Calculated properties

HSE06 (partly with r2SCAN force constants) + T-matrix and Boltzmann transport predicts that Te replacing C (Te(C)) in 4H-carborundum (P63mc) (4H stacking, uncharged defect on the k site of the C sublattice, mean over directions) (remark: the same calculation in r2SCAN missed its lab check; rough, as it's largely extrapolated to long waves; from a small supercell, whose images affect the defect strongly) has a κ_L at room temperature with 1 × 10²¹ defects/cm³ of 44.6 W/m-K. HSE06 (partly with r2SCAN force constants) + T-matrix and Boltzmann transport predicts that In replacing Al (In(Al)) in corundum (aluminum(III) oxide) (direction-averaged value for charge-neutral defects) (remark: the same calculation in r2SCAN missed its lab check) has a 300 K lattice thermal conductivity at a defect density of 1E17 cm-3 of 37.3 W/m-K, a κ_ph (T = 300 K, n_def = 1 × 10¹⁸ cm⁻³) of 37.1 W/m-K, a phonon contribution to the thermal conductivity at room temperature with 1 × 10¹⁹ defects per cm³ of 35.5 W/m-K, a lattice thermal conductivity (LTC) with 1 × 10^20 defects/cm^3 at room temperature of 27.9 W/m-K and a κ_L at room temperature with 1 × 10²¹ defects/cm³ of 14.1 W/m-K. r2SCAN + T-matrix and Boltzmann transport gives an O interstitial (O(i)) in β-trisilicon tetranitride (P63/m) (charge state -2, free-carrier scattering neglected, directionally averaged) (remark: this method missed its lab check on dopants that give free carriers; the defect's scattering is probably a little low; this method makes the pure crystal's conductivity far too high) a 300 K lattice thermal conductivity at a defect density of 1E17 cm-3 of 205 W/m-K, a κ_ph (T = 300 K, n_def = 1 × 10¹⁸ cm⁻³) of 202 W/m-K, a phonon contribution to the thermal conductivity at room temperature with 1 × 10¹⁹ defects per cm³ of 181 W/m-K, a lattice thermal conductivity (LTC) with 1 × 10^20 defects/cm^3 at room temperature of 113 W/m-K and a κ_L at room temperature with 1 × 10²¹ defects/cm³ of 49.9 W/m-K. r2SCAN + T-matrix and Boltzmann transport predicts that Ca replacing Al (Ca(Al)) in wurtzite aluminium nitride (charge state -1, free-carrier scattering neglected, defect concentration 1 × 10²⁰ cm⁻³, directionally averaged) (remark: this method missed its lab check on dopants that give free carriers) has a lattice thermal conductivity κ_L at room temperature in the mass-only approximation for defect scattering of 297 W/m-K. r2SCAN + T-matrix and Boltzmann transport predicts that Ni replacing Mg (Ni(Mg)) in periclase (magnesium monoxide) (charge state +2, free-carrier scattering neglected) (remark: this method missed its lab check on dopants that give free carriers; the defect's scattering is probably a little low) has a 300 K lattice thermal conductivity at a defect density of 1E17 cm-3 of 53.8 W/m-K, a κ_ph (T = 300 K, n_def = 1 × 10¹⁸ cm⁻³) of 53.6 W/m-K, a phonon contribution to the thermal conductivity at room temperature with 1 × 10¹⁹ defects per cm³ of 52.3 W/m-K, a lattice thermal conductivity (LTC) with 1 × 10^20 defects/cm^3 at room temperature of 44.0 W/m-K and a κ_L at room temperature with 1 × 10²¹ defects/cm³ of 25.4 W/m-K. PBEsol (partly with r2SCAN force constants) + T-matrix and Boltzmann transport gives F replacing O (F(O)) in m-hafnium(IV) oxide (threefold-coordinated O site, -1 charge state, free-carrier scattering neglected, defect concentration 1×10²⁰ cm⁻³, directionally averaged) (remark: the same calculation in r2SCAN missed its lab check on dopants that give free carriers; the defect's scattering is probably a little low; the change in the bonds probably reaches beyond the atoms calculated; the host's anharmonic force constants fit less well than usual; sensitive to a small gap between the defect's levels) a κ_L (300 K, defect IFC perturbation only) of 11.1 W/m-K. HSE06 (partly with r2SCAN force constants) + T-matrix and Boltzmann transport gives Zr replacing B (Zr(B)) in zinc-blende boron monophosphide (q = +1, Zr relaxed off-site, no electron–phonon scattering) (remark: the same calculation in r2SCAN missed its lab check on dopants that give free carriers; rough, as it's largely extrapolated to long waves; from a small supercell, whose images affect the defect strongly) a κ_L at room temperature with 1 × 10²¹ defects/cm³ of 40.8 W/m-K. r2SCAN + T-matrix and Boltzmann transport gives Mo replacing Ga (Mo(Ga)) in corundum-type gallium sesquioxide (charge state +3, free-carrier scattering neglected, defect concentration 1 × 10²⁰ cm⁻³, directionally averaged) (remark: this method missed its lab check on dopants that give free carriers; the defect's scattering is probably a little low; the change in the bonds probably reaches beyond the atoms calculated) a LTC at room temperature with a 20 nm boundary MFP of 5.13 W/m-K, a LTC at room temperature with a 100 nm boundary MFP of 7.58 W/m-K and a LTC at room temperature with a 1000 nm boundary MFP of 11.1 W/m-K. HSE06 (partly with r2SCAN force constants) + T-matrix and Boltzmann transport predicts that an Al interstitial (Al(i)) in C (carbon) (Fd-3m) (charge state -1, free-carrier scattering neglected) (remark: the same calculation in r2SCAN missed its lab check on dopants that give free carriers; rough, as it's largely extrapolated to long waves; from a small supercell, whose images affect the defect strongly) has a κ_L at room temperature with 1 × 10²¹ defects/cm³ of 203 W/m-K. HSE06 (partly with r2SCAN force constants) + T-matrix and Boltzmann transport predicts that Cl replacing O (Cl(O)) in tetragonal germanium(IV) oxide (charge state +1, free-carrier scattering neglected, defect concentration 1 × 10²⁰ cm⁻³, directionally averaged) (remark: the same calculation in r2SCAN missed its lab check on dopants that give free carriers; the defect's scattering is probably a little low; rough, as an atom is too loosely held to be harmonic) has a LTC at room temperature with a 20 nm boundary MFP of 13.7 W/m-K, a LTC at room temperature with a 100 nm boundary MFP of 23.7 W/m-K and a LTC at room temperature with a 1000 nm boundary MFP of 34.6 W/m-K. HSE06 (partly with r2SCAN force constants) + T-matrix and Boltzmann transport gives Se replacing N (Se(N)) in wurtzite gallium mononitride (charge state +1, free-carrier scattering neglected, defect concentration 1 × 10²⁰ cm⁻³, directionally averaged) (remark: the same calculation in r2SCAN missed its lab check on dopants that give free carriers; the defect's scattering is probably a little low) a κ_L (300 K, defect IFC perturbation only) of 156 W/m-K. PBEsol (partly with r2SCAN force constants) + T-matrix and Boltzmann transport gives La replacing Zn (La(Zn)) in ZnInGaO4 (IGZO) (R3m) (ordered structure, charge state +1, phonon-carrier scattering neglected, defect concentration 1×10²⁰ cm⁻³, directionally averaged) (remark: the same calculation in r2SCAN missed its lab check on dopants that give free carriers; the defect's scattering is probably a little low; the real, disordered material conducts heat much less well) a LTC at room temperature with a 20 nm boundary MFP of 4.52 W/m-K, a LTC at room temperature with a 100 nm boundary MFP of 6.78 W/m-K and a LTC at room temperature with a 1000 nm boundary MFP of 9.75 W/m-K. PBEsol (partly with r2SCAN force constants) + T-matrix and Boltzmann transport gives an Al interstitial (Al(i)) in cubic diindium trioxide (charge state +3, free-carrier scattering neglected) (remark: the same calculation in r2SCAN missed its lab check on dopants that give free carriers; the defect's scattering is probably a little low) a 300 K lattice thermal conductivity at a defect density of 1E17 cm-3 of 12.8 W/m-K, a κ_ph (T = 300 K, n_def = 1 × 10¹⁸ cm⁻³) of 12.7 W/m-K, a phonon contribution to the thermal conductivity at room temperature with 1 × 10¹⁹ defects per cm³ of 11.8 W/m-K and a lattice thermal conductivity (LTC) with 1 × 10^20 defects/cm^3 at room temperature of 8.25 W/m-K. HSE06 (partly with r2SCAN force constants) + T-matrix and Boltzmann transport predicts that Al replacing In (Al(In)) in wurtzite indium mononitride (P63mc) (direction-averaged value for charge-neutral defects) (remark: the same calculation in r2SCAN missed its lab check) has a 300 K lattice thermal conductivity at a defect density of 1E17 cm-3 of 132 W/m-K, a κ_ph (T = 300 K, n_def = 1 × 10¹⁸ cm⁻³) of 130 W/m-K, a phonon contribution to the thermal conductivity at room temperature with 1 × 10¹⁹ defects per cm³ of 114 W/m-K, a lattice thermal conductivity (LTC) with 1 × 10^20 defects/cm^3 at room temperature of 72.5 W/m-K and a κ_L at room temperature with 1 × 10²¹ defects/cm³ of 28.8 W/m-K. r2SCAN + T-matrix and Boltzmann transport predicts that S replacing O (S(O)) in wurtzite beryllium monoxide (defect conc. 1E20/cm³, charge 0) (remark: this method missed its lab check) has a lattice thermal conductivity perpendicular to the c axis at room temperature of 209 W/m-K and a c-axis lattice thermal conductivity κ_L at room temperature of 220 W/m-K. PBEsol (partly with r2SCAN force constants) + T-matrix and Boltzmann transport predicts that a Fe interstitial (Fe(i)) in rutile tin(IV) oxide (P42/mnm) (q = +3, S = 5/2, without phonon–carrier scattering, orientational average) (remark: the same calculation in r2SCAN missed its lab check on dopants that give free carriers; the defect's scattering is probably a little low; leaves out scattering by the defect's spin or reorientation; rough, as an atom is too loosely held to be harmonic) has a 300 K lattice thermal conductivity at a defect density of 1E17 cm-3 of 38.3 W/m-K, a κ_ph (T = 300 K, n_def = 1 × 10¹⁸ cm⁻³) of 37.9 W/m-K, a phonon contribution to the thermal conductivity at room temperature with 1 × 10¹⁹ defects per cm³ of 34.8 W/m-K, a lattice thermal conductivity (LTC) with 1 × 10^20 defects/cm^3 at room temperature of 22.2 W/m-K and a κ_L at room temperature with 1 × 10²¹ defects/cm³ of 8.97 W/m-K.